{"compound": "H-covered GaP(001)-2×2", "system": "neutral Se atom on P's site, one H on each dimer, 1.18 nm² cell", "method": "r²SCAN+rVV10", "remark": "this method missed its lab check", "segregation energy, atomic layer 9 → atomic layer 3 (negative values favor segregation) [eV]": -0.21, "subsurface segregation energy from the ninth to the fifth atomic plane (negative if favourable) [eV]": -0.05, "ΔE(9→7) for segregation between atomic layers (negative if favourable) [eV]": -0.06}